- hexagonal Hf(0001)/trigonal BaMg₂Bi₂(0001) interface: r2SCAN+rVV10 with HSE06 band edges (remark: this method failed a lab check: a barrier's change between two metals on one substrate) Φ_Bn -0.0670 eV
- cubic Pt(100)/orthorhombic RuAs₂(101) junction: r2SCAN+rVV10 (remark: this method failed a lab check: work of separation) work of interfacial separation 3.47 J m-2
- Cmc21 Si2N2O(110) on R3m InGaZnO4(11-20): r2SCAN+rVV10 with HSE06 band edges valence-band offset (film minus the substrate) 0.808 eV, conduction-band offset (film minus the substrate) 4.47 eV
- cubic RuTe₂(110)/cubic Si(110) junction: r2SCAN+rVV10 work of interfacial separation 1.96 J m-2, closest atomic contact across the interface 2.40 Å, interface dipole potential -0.381 eV